Calculated properties

At the r2SCAN+rVV10 level, 2H-MoSe2 (P63/mmc) with N on 6.25% of the Se sites (2.0×10²¹ cm⁻³) (bulk layered crystal, periodic array of neutral dopants, at the undoped r2SCAN+rVV10 lattice, site symmetry 3m) (remark: not checked against measurements) shows an average N nearest-neighbor distance of 1.991 Å, an off-site displacement of the nitrogen atom of 0.69 Å and a mean nearest-neighbour distance at the substitution site in the pristine host of 2.530 Å.
At the r²SCAN level, N-substituted SiGe (F-43m, 3.12% N occupancy on the Ge site, 7.3×10²⁰ cm⁻³) (ordered alloy, periodic array of neutral dopants, at the undoped r2SCAN lattice, site symmetry 3m) (remark: not checked against measurements) shows an average N nearest-neighbor distance of 2.183 Å, a length of the shortest bond to nitrogen of 1.850 Å, a longest first-neighbour distance around the nitrogen atom of 3.180 Å, an off-site displacement of the nitrogen atom of 0.62 Å, a magnetic moment per dopant atom of 1 μ_B and a mean nearest-neighbour distance at the substitution site in the pristine host of 2.402 Å.
According to r²SCAN, 3C-SiC:N (F-43m, [N] = 1.5×10²¹ cm⁻³, 3.12% of Si sites) (periodic array of neutral dopants, at the undoped r2SCAN lattice, site symmetry 3m) (remark: not checked against measurements) has an average N nearest-neighbor distance of 1.807 Å, a length of the shortest bond to nitrogen of 1.601 Å, a longest first-neighbour distance around the nitrogen atom of 2.425 Å, an off-site displacement of the nitrogen atom of 0.33 Å, a magnetic moment per dopant atom of 1 μ_B and a mean nearest-neighbour distance at the substitution site in the pristine host of 1.887 Å.
At the r²SCAN level, N-substituted Si₃Ge (P-4m2, 6.25% of Ge atoms replaced, dopant density 7.5×10²⁰ cm⁻³) (ordered alloy, periodic array of neutral dopants, at the undoped r2SCAN lattice, site symmetry m) (remark: not checked against measurements; another form is close in energy, and other methods may prefer it) shows an average N nearest-neighbor distance of 2.173 Å, a length of the shortest bond to nitrogen of 1.847 Å, a longest first-neighbour distance around the nitrogen atom of 3.149 Å, an off-site displacement of the nitrogen atom of 0.60 Å, a magnetic moment per dopant atom of 1 μ_B and a mean nearest-neighbour distance at the substitution site in the pristine host of 2.396 Å.